Simulation summary

We ran HSE on the (101̄0) surface of UOs₂ in P6₃/mmc (thickness t = 4.7 Å) and found that its DOS near EF (about ±0.2 eV) is 0.986 states/eV per atom.